ordered Cd₀.₅Zn₀.₅Se (R3m, rhombohedral), (0001) biaxial strain, ε = +4.5% / Stillinger-Weber (force field) / E(ε) − E(0) 38.66 meV atom⁻¹ / average of the two in-plane principal stresses (tension taken as positive) 5.239 GPa
ordered AlTe₀.₅Se₀.₅ (R3m, rhombohedral) / LDA (VWN) / direction-averaged hole mass mh (harmonic mean) 0.298 mₑ
wurtzite MgTe, (0001) biaxial strain, ε = -1% / DFT-PBE / strain perpendicular to the (0001) plane 0.827 %
LuScO₃ (C2/m, monoclinic) / DFT-PBE / density 6.732 g/cc / avg. NN distance rNN 2.080 Å / unit cell dimension a 12.09 Å / lattice constant b 3.260 Å / lattice parameter c 6.990 Å / lattice parameter β (conventional cell) 106.3 °
VTaO₄ (P4̄m2, tetragonal) / DFT-r2SCAN / maximum atom-resolved spin moment 1.864 μB
high quartz (SiO₂), uniaxially strained by -2.25% along [0001] / DFT-PBE / unit cell dimension a 5.153 Å / lattice parameter c 5.460 Å / density 2.384 g/cc / avg. NN distance rNN 1.621 Å / minimum first-shell distance around Si 1.621 Å / longest Si bond length in the first coordination shell 1.621 Å [expt.: unstrained SiO2 (high quartz (hexagonal, called α in source), P6222): density 2.533 g/cm³ (high-temperature form); unstrained SiO2 (β-quartz, P6222): a = 4.999, c = 5.459 Å]
Mo₄S₃Se₄Te (P3m1, trigonal) / rev-vdW-DF2 / enthalpy of formation -0.7 eV/atom
Cd₃Mg₃SSe₅ (P3m1, trigonal) / DFT-PBE / calculated minimum vertical band gap 1.129 eV
CoNi3Si8 (Cmmm), +2% uniaxial strain along [001] / CHGNet 0.3.0 (machine-learned potential) / cell volume per atom 13 Å3/atom
Ta₂NbAsO₁₀ (Amm2, orthorhombic), (001) plane strained biaxially by +3%, remaining dimensions unchanged / PET-OMat-S+D3(BJ) (machine-learned potential) / E(ε) − E(0) 17.69 meV atom⁻¹ / average of the two in-plane principal stresses (tension taken as positive) 5.575 GPa
LiScSe₂ (Imma, orthorhombic) / DFT-PBEsol / calculated energy gap 0.7 eV
AlB2-type MgB2 (P6/mmm), at 3 GPa / DFT-PBE / resistivity–mean free path product in the basal plane 8.356 10⁻¹⁶ Ω m² / product of resistivity and electron mean free path along the c direction 10.30 10⁻¹⁶ Ω m²
Ti3NbCo8 (P-4m2), -1% uniaxial strain along [110] / DFT-PBEsol / unit cell dimension a 4.628 Å / lattice parameter c 6.589 Å / density 8.331 g/cc / avg. NN distance rNN 2.436 Å / minimum first-shell distance around Ti 2.694 Å / longest Ti bond length in the first coordination shell 2.859 Å
ordered Cd₀.₆₂₅Hg₀.₃₇₅Te (Pm, monoclinic), ordered, space group Pm, 33% unlike pairs / Stillinger-Weber (force field) / cell volume per atom 34 Å3/atom
TaTiN₂ (P4/mmm, tetragonal), (001) plane strained biaxially by +2.4%, remaining dimensions unchanged / DFT (LDA) (remark: without LO-TO splitting) / highest phonon wavenumber at q = 0 (without LO–TO splitting) 549 1/cm
BaSrHfPbO₆ (F4̄3m, cubic) / DFT-PBE / effective mass of electrons 0.30 mₑ